[r²SCAN+rVV10] reconstructed hydroxylated tetragonal SrTiO₃(001), SrO-terminated, with OH bridging two Sr and lattice OH, after replacing 5.0 OH per nm² by Cl, 1.21 nm² slab cell (remark: a rebuilt layer, which a real surface needn't reach; from a provisional projection): average Ti-O back-bond ICOHP before surface modification (bonds that stay intact, surface Ti that receives 1 added Cl) = -4.83 eV, final-state average ICOHP of the unbroken back bonds to O of surface Ti atoms having 1 added Cl neighbors = -5.09 eV
[r²SCAN+rVV10] initially bare α-Al2O3(0001), after replacing 2.9 O per nm² by S, 1.37 nm² cell (remark: a rebuilt layer, which a real surface needn't reach; from a provisional projection): pre-modification ⟨ICOHP(Al–O)⟩ over unbroken backbonds of outward-displaced surface Al coordinated by 1 added S = -5.75 eV, mean ICOHP after surface treatment for the intact aluminum–oxygen back bonds of a lifted surface Al attached to 1 added S = -5.80 eV